formula; space group; theory; result
LaSbS2Br2; P21/c, No. 14; DFT (LDA); calculated least direct gap 1.99 eV
cubic TiBr4; -; OFR2; calculated band gap 2.83 eV